Simulation summary

single Ru adatom on Co(0001) with 0.25 ML Si substituted into the top layer by RPBE (remark: the added element's arrangement is assumed) -> distance to the nearest Si atom (at its lowest site) 2.26 Å, height above the clean surface's outermost atom (at its lowest site) 1.61 Å, Bader charge (at its lowest site) -0.50 e, magnitude of its Hirshfeld spin moment (at its lowest site) 1.35 μB
Au/NiSi(010) (single adatom, clean surface, Pnma setting with b shortest) by r2SCAN+rVV10 (remark: the thin slab distorts; the surface is metastable, as it has a lower form) -> distance to the nearest Si atom (at the easiest hop's saddle) 2.37 Å, height above the clean surface's outermost atom (at the easiest hop's saddle) 1.59 Å, Bader charge (at the easiest hop's saddle) -0.72 e, magnitude of its Hirshfeld spin moment (at the easiest hop's saddle) 0.00 μB